Calculated properties

crystal & symmetry & case & theory & result \\
\hline
SrCaAsN & Cmcm & - & SevenNet-l3i5 (machine-learned potential) & volume 22.2 Å^3/atom \\
PtCu3Al6 & P3m1 & +1.2% biaxial strain in the (0001) plane & PBEsol & N(E) within ~0.2 eV of E$_{F}$ 0.287 states/eV per atom; E$_{strained}$ − E$_{unstrained}$ 3.423 meV per atom; average in-plane stress (σ$_{xx}$ + σ$_{yy}$)/2 (tensile > 0) 2.915 GPa \\
InAlPAs & P3m1 & under uniaxial strain of +3% in the [1$\bar{1}$00] direction, other dimensions fixed & MGGAC & m$_{h}$* (harmonic average over directions) 0.317 m_0 \\
Sc$_{3}$WHf$_{3}$N$_{8}$ & R$\bar{3}$m & - & BLYP & N(E) within ~0.4 eV of E$_{F}$ 0.293 states/eV per atom \\